Computed values

SiO2-on-GaN heterostructure with (1-100) substrate orientation, O atom (bonded to 2 Si at 1.62 Å with an angle of 142°; 4.8 Å from the defect's centre; 4.1 Å into the amorphous SiO2 from the interface) at an O vacancy (charge 0; 5.5 Å into the amorphous SiO2 from the interface) in a stack
functional: PBEsol ΔSCF on HSE06 geometries
remark: atoms' shifts narrowly missed their lab check; one small model of the interface
O 1s binding energy shift relative to the average inside the defect-free amorphous SiO2: -0.04 eV
initial-state contribution to the O 1s core-level shift relative to the mean line position inside defect-free amorphous SiO2: 0.18 eV
ΔBE(O 1s), final-state component, w.r.t. avg. BE inside defect-free a-SiO2: -0.22 eV

monoclinic zirconia (space group #14), Si substitutional on Zr adjacent to an Al substitutional on Zr, charge -1, atom: O with 1 Si at 1.66 Å, 1 Al at 1.98 Å and 1 Zr at 2.19 Å, 1.7 Å from the defect
functional: HSE06 ΔSCF on r²SCAN geometries
remark: such values missed their lab check
O 1s core-level shift relative to the same site in the perfect crystal: 0.72 eV
ΔE_B(O 1s) relative to the perfect-crystal O site average: 0.47 eV

bare 4H-SiC(11-20), O atom (in CH3O; bonded to C, and to Si of the surface) of reacted MeOH (split into CH3O (on Si) and H (on C)), coverage 0.93 per nm²
functional: PBEsol ΔSCF on r²SCAN+rVV10 geometries
remark: not checked against measurements; other products may be lower
O 1s CLS (ref. O bonded to H and C in MeOH gas): -2.41 eV

non-crystalline InGaZnO4 formed by cooling at 3 kelvin per picosecond, O atom (neighbours Ga at 1.84 Å (which has 4 O), Ga at 1.85 Å (4 O), Zn at 2.06 Å (5 O); H at 2.27 Å; 2.27 Å from the defect) at an O vacancy with one H 2.9 Å away (charge -1; as H on metal; the missing O was bonded to 3 In; the metals nearest to the vacant site are In at 1.9 Å, In at 1.9 Å, In at 2.0 Å, Zn at 2.9 Å and Ga at 3.5 Å)
functional: HSE06 ΔSCF on r²SCAN geometries
remark: not checked against measurements; a learned potential made the glass; metals trap two of the electrons, and in HSE06 such forms are almost never as stable as charge +1; includes a lasting rearrangement of the glass; without the cell's charged background, about 0.2 eV higher per unit of positive charge
O 1s XPS binding energy shift vs. the mean over O atoms in the defect-free film: -0.09 eV

amorphous Si3N4 (F: 4.3 nm⁻², NH: 4.3 nm⁻²), O atom (in C2H3O2; bonded to C; accepting an H bond from N) of reacted acetic acid (split into C2H3O2 (on Si) and H (on N)), surface concentration Γ = 0.86 nm⁻²
functional: PBEsol ΔSCF on r²SCAN+rVV10 geometries
remark: not checked against measurements; one small patch, and a learned potential made the glass; the surface is metastable, as it has a lower form; other products may be lower
O 1s XPS chemical shift referenced to the O atom bonded to C in the free AcOH molecule: -1.14 eV

a-InGaZnO (In:Ga:Zn = 5:1:3), O atom (of those within 4 Å) whose 1s level changes most at an O vacancy holding one H (charge -1; with two electrons trapped on metals)
functional: HSE06 ΔSCF on r²SCAN geometries
remark: not checked against measurements; a learned potential made the glass; without the cell's charged background, about 0.2 eV higher per unit of positive charge; most sites may ionize in a larger cell; most sites are probably less stable than at charge +1
average O 1s binding energy shift of 18 sites with respect to the O average in the defect-free film: -0.56 eV
XPS binding-energy shift of O 1s from the oxygen average in the defect-free film (lowest value among 18 sites): -1.54 eV
ΔBE(O 1s) relative to the O mean in the defect-free film (max of 18 sites): 0.24 eV
O 1s XPS binding energy shift from the oxygen average of the defect-free film, mean of the 4 sites coordinated to 2 In and 2 Zn: -0.32 eV
O 1s core-level shift (CLS) averaged over the 3 sites with 1 In, 1 Ga and 1 Zn as bonded neighbours, referenced to the mean O binding energy in the defect-free film: -0.58 eV

W(110)/a-HfO2/W(110) MIM structure with 6.2 added oxygen atoms per nm², O atom (bonded to 4 Hf at 2.08 to 2.50 Å; 2.6 Å from the defect's centre; 3.7 Å into the amorphous HfO2 from the electrode's outer plane) at interstitial O (1.4 Å outside the electrode's outer plane) in a stack
functional: LAK ΔSCF on r²SCAN geometries
remark: atoms' shifts narrowly missed their lab check; one small model of the interface; the stack has a lower, rebuilt form
change in the same atom's O 1s binding energy on introducing the defect: 0.03 eV

a-InGaZnO (In:Ga:Zn = 1:1:4), O atom (neighbours Ga at 1.86 Å (which has 4 O), Zn at 1.93 Å (4 O), In at 2.13 Å (3 O); 2.64 Å from the defect) at an O vacancy (charge 0; the missing O was bonded to 1 In and 2 Zn; nearest metals Zn at 1.6 Å, Zn at 1.7 Å, In at 1.8 Å, Zn at 2.8 Å and In at 3.0 Å)
functional: r²SCAN ΔSCF
remark: not checked against measurements; a learned potential made the glass
O 1s XPS binding energy shift vs. the mean over O atoms in the defect-free film: -0.42 eV